Calculated properties

1. Pt9ZnAl2 (P4/mmm): DFT-r2SCAN mean interband ε2 from 800 to 2500 nm 25
2. DyCoGe (Pnma): DFT-r2SCAN volume 17.6 Å³/atom
3. C12H16N4NiO4S (C2/c): r²SCAN+rVV10 mean Bader charge (N) -1.20 e, mean Bader charge (H) 0.25 e, mean Bader charge (Ni) 1.24 e, mean Bader charge (C) 0.10 e, mean Bader charge (O) -1.42 e, mean Bader charge (S) 4.06 e
4. Li2Cu2ThSe4 (C2/m): DFT-r2SCAN hole mass (along b) 0.40 m_e, hole mass (at 18° from the normal to the ab plane) 4.8 m_e, hole mass (at 18° from a) 30 m_e
5. Gd5Ge3O (P6_3/mcm): DFT-r2SCAN elastic constant (C11) 172 GPa, elastic constant (C12) 48.1 GPa, elastic constant (C13) 49.1 GPa, elastic constant (C33) 133 GPa, elastic constant (C44) 50.1 GPa
6. Fe2RhBr8 (Cm): DFT-HSE06 sizes of the largest moments within atomic spheres (Fe) 3.89 μB, sizes of the largest moments within atomic spheres (Br) 0.19 μB
7. Ca5AuGa4 (P4/mmm): DFT-r2SCAN (remark: metallic, and in good metals electrons carry most of the heat) bulk over shear modulus 1.57, longitudinal sound speed 4.21 km/s, transverse sound speed 2.47 km/s, mean sound speed 2.74 km/s, Debye temperature 282 K, minimum lattice thermal conductivity 0.61 W/(m K)
8. Fe10GaB3 (Fm-3m): r²SCAN with spin–orbit coupling spin magnetisation 1.83 T
9. LaCo2GaC (Cmcm): DFT-r2SCAN density 7.41 g/cm³
10. Nb6WRh (Pm-3): DFT-r2SCAN nearest neighbours (Nb–Nb) 2.59 Å, nearest neighbours (Nb–Rh) 2.90 Å, nearest neighbours (Nb–W) 2.90 Å
11. SrCa2Cu2 (P4/mbm): DFT-r2SCAN interband ε2 (0.5 eV) 76, interband ε2 (0.75 eV) 45, interband ε2 (1 eV) 33, interband ε2 (1.25 eV) 24, interband ε2 (1.5 eV) 18, interband ε2 (2 eV) 9.1
12. TiVIr2 (Cmcm): DFT-r2SCAN mean Bader basin volume (Ti) 8.4 Å³, mean Bader basin volume (V) 9.6 Å³, mean Bader basin volume (Ir) 19.6 Å³